DFT results

r2SCAN+rVV10 run on BaYCuTe2S (Cmcm) finished: heat of formation = -1.65 eV atom⁻¹
DFT (r2SCAN) run on Ti2NiAl (I4/mmm) finished: heat of formation = -0.44 eV atom⁻¹
r2SCAN+U+rVV10 run on CsCa3Cu4Cl12 (R32) finished: heat of formation = -1.71 eV atom⁻¹
r2SCAN+rVV10 run on Rb2Hg2PdI4 (I4/mmm) finished: heat of formation = -0.84 eV atom⁻¹
r2SCAN+rVV10 run on Cs2BeGeSe4 (Fddd) finished: heat of formation = -1.03 eV atom⁻¹
DFT (r2SCAN) run on Dy2Co7B3 (P6/mmm) finished: heat of formation = -0.34 eV atom⁻¹
r2SCAN+rVV10 run on SnH4 (tin(IV) hydride) (C2/c) finished: heat of formation = 0.26 eV atom⁻¹
DFT (r2SCAN) run on Y2Ir2Zn15 (R-3m) finished: heat of formation = -0.32 eV atom⁻¹
DFT (r2SCAN) run on Zr12InSn3 (P4/mmm) finished: heat of formation = -0.37 eV atom⁻¹
DFT (r2SCAN) run on Ba2Ag2In (C2/m) finished: heat of formation = -0.34 eV atom⁻¹
DFT (r2SCAN) run on Au2CuGe (P4/mmm) finished: heat of formation = 0.10 eV atom⁻¹
DFT (r2SCAN) run on Sr3Cu2Al2 (Pbcm) finished: heat of formation = -0.14 eV atom⁻¹